{"compound": "VSnS2Se2", "space_group": "No. 6", "method": "DFT (LDA)", "mean density of states in a window of roughly ±0.2 eV centred on EF [states/eV per atom]": 0.476, "spin polarization P close to the Fermi level [%]": 35.98, "highest spin magnetic moment among all atomic sites [μB]": 0.848}
{"compound": "TaC (tantalum carbide)", "system": "(001)-oriented film, thickness of about 11 Å, with substitution of the outermost Ta by Zr", "method": "DFT-PBE", "mean density of states in a window of roughly ±0.2 eV centred on EF [states/eV per atom]": 0.332}
{"compound": "hcp silver(0001) surface", "system": "thickness t = 7.2 Å", "method": "WC", "remark": "doubtful", "mean density of states in a window of roughly ±0.2 eV centred on EF [states/eV per atom]": 0.307}
{"compound": "NiSi2 (nickel disilicide)", "system": "(111)-oriented film, slab thickness of about 9 Å", "method": "DFT-PBEsol", "mean density of states in a window of roughly ±0.2 eV centred on EF [states/eV per atom]": 0.319}
{"compound": "TaMoN", "space_group": "No. 129", "method": "vdW-DF2", "mean density of states in a window of roughly ±0.2 eV centred on EF [states/eV per atom]": 0.292}
{"compound": "PdNiGeSi(100) surface", "space_group": "No. 31", "system": "thickness t = 7.0 Å", "method": "rSCAN", "mean density of states in a window of roughly ±0.2 eV centred on EF [states/eV per atom]": 0.398}
{"compound": "V2CAs", "space_group": "No. 194", "method": "DFT (r2SCAN)", "mean density of states in a window of roughly ±0.2 eV centred on EF [states/eV per atom]": 0.553}
{"compound": "NiAgAl2(11-20) surface", "space_group": "No. 166", "system": "thickness t = 5.6 Å", "method": "DFT-PBEsol", "mean density of states in a window of roughly ±0.2 eV centred on EF [states/eV per atom]": 0.545}
{"compound": "PdNi3", "system": "(110) film, about 8 Å thick ({111} on the underlying cubic axes), with In for the outermost Pd", "method": "DFT-PBE", "mean density of states in a window of roughly ±0.2 eV centred on EF [states/eV per atom]": 1.508, "spin polarization P close to the Fermi level [%]": -67.27, "highest spin magnetic moment among all atomic sites [μB]": 0.608}
{"compound": "MnP-type rhodium germanide(001) surface", "system": "thickness t = 16.1 Å", "method": "DFT-PBEsol", "mean density of states in a window of roughly ±0.2 eV centred on EF [states/eV per atom]": 0.425}
{"compound": "NiAl (nickel monoaluminide)", "space_group": "No. 191", "system": "(10-11) slab, thickness t = 4.8 Å", "method": "DFT (LDA)", "mean density of states in a window of roughly ±0.2 eV centred on EF [states/eV per atom]": 0.641}
{"compound": "ZrTiSi2(100) surface", "space_group": "No. 31", "system": "thickness t = 5.6 Å", "method": "DFT-PBE", "mean density of states in a window of roughly ±0.2 eV centred on EF [states/eV per atom]": 0.544}
{"compound": "Pt3S2Se4", "space_group": "C2/m", "method": "DFT (LDA)", "remark": "doubtful", "mean density of states in a window of roughly ±0.2 eV centred on EF [states/eV per atom]": 0.189}
{"compound": "hcp cadmium(10-10) surface", "system": "thickness t = 10.2 Å", "method": "r²SCAN+rVV10", "remark": "doubtful", "mean density of states in a window of roughly ±0.2 eV centred on EF [states/eV per atom]": 0.320}
{"compound": "rock-salt lanthanum arsenide(110) surface", "system": "thickness t = 10.9 Å", "method": "r²SCAN+D3(BJ)", "mean density of states in a window of roughly ±0.2 eV centred on EF [states/eV per atom]": 0.260}
{"compound": "AuCu3-type ScIn3(111) surface", "system": "thickness t = 10.3 Å", "method": "DFT-PBEsol", "remark": "doubtful", "mean density of states in a window of roughly ±0.2 eV centred on EF [states/eV per atom]": 0.546}